Calculated properties

Within rVV10, rhombohedral CGa4Cl6O in R3m is found to have a volume of 25 Å³ per atom. Within HISS, hexagonal In2AlAs3 in P6322 is found to have a calculated band gap of 0.0 eV. Within DFT-HSE06, cubic IrCr2 in Fd-3m is found to have a volume of 12 Å³ per atom. Within r2SCAN+rVV10, Ti6SeO5 in P-62m (+1% biaxial strain in the (10-10) plane) is found to have an energy relative to the unstrained cell of 2.968 meV/atom and a mean in-plane stress, positive in tension of 4.388 GPa. D03 Fe3Ge was studied in DFT-HSE06 (remark: without LO-TO splitting), where its highest zone-center phonon equals 296 cm⁻¹. tetragonal CoB in I41/amd was studied in DFT-PBEsol, where its density of states within about 0.2 eV of the Fermi level equals 0.714 states/eV per atom and its energy relative to the Cmcm structure equals 24.61 meV/atom. Within PET-OMat-S (machine-learned potential), trigonal NbTaSi2C4 in P3m1 is found to have a bulk modulus of 187 GPa. Within PBEsol+SOC, hexagonal Co3GdB2 in P6/mmm is found to have a density of states within about 0.4 eV of the Fermi level of 0.634 states/eV per atom, a largest spin moment on one atom of 6.742 μB and a largest orbital moment on one atom, in size of 0.033 μB. Within DFT-HSE06, orthorhombic AuYOSe in Cmme is found to have a lowest optical phonon at the zone centre (negative if imaginary) of 33.23 cm⁻¹. Within BLYP, CaMgLa2 in Fm-3m is found to have a formation energy of 0.0 eV per atom. Within MACE-MPA-0 (machine-learned potential), La2NiN2 in I4/mmm (remark: without LO-TO splitting) is found to have a highest zone-center phonon of 447 cm⁻¹. Within PET-OMAD-S (machine-learned potential), SnGeSi6 in Pmm2 (at 2 GPa) (remark: without LO-TO splitting) is found to have a highest zone-center phonon of 488 cm⁻¹.